First-principles data

[DFT (r2SCAN)] lithium niobate-type MgTiO3: lattice parameter along the a axis = 5.067 angstrom, unit-cell parameter c = 13.73 angstrom [experimental value: a = 5.077, c = 13.716 Å (LiNbO3-type, quenched from 21 GPa and 1600 °C, measured at ambient pressure, powder X-ray diffraction)]
[DFT (PBEsol)] In4P2AsSb [P3m1]: G_H = 24.70 GPa, isotropic Young's modulus in the Voigt–Reuss–Hill (VRH) scheme = 64.56 GPa, c11 = 89.77 GPa, c12 = 43.00 GPa, c13 = 31.57 GPa, c33 = 109.4 GPa
[HISS] SrAgIn [P-62m, #189], (10-10) surface plane, 6.7 Å thick layer: vacuum work function = 2.56 eV
[hybrid DFT (HSE06)] Ti2TaCo3 [P4/mmm, #123], Mg_{Ti}, substituted fraction x = 1/8 (remark: doubtful: the cells may be in different spin or electronic states, so their differences needn't come from the stated change): N(E) within ~0.4 eV of E_F = 0.359 states/eV per atom, DOS spin polarization near E_F = 49.38 %, net magnetic moment of the simulation cell (spin only) = 13.56 μ_B, largest local magnetic moment (spin contribution) = 1.683 μ_B
[DFT (PBEsol)] V5Tl [Cmmm, #65]: calculated energy band gap = 0.00 eV
[hybrid DFT (HSE06)] beta-KP2SbSe6: calculated widest DOS gap near the Fermi level E_F = 2.656 eV, calculated energy of the lowest unoccupied state relative to the highest occupied state = 2.656 eV
[hybrid DFT (HSE06)] WAl, (001) film, film thickness ~11 Å: vacuum work function = 3.93 eV
[vdW-DF3-opt2] BaCaGa [P4/nmm, #129], (101) surface plane, 4.3 Å thick layer (remark: doubtful: it includes the strain energy of another functional's geometry): surface energy per unit area = 0.57 J/m^2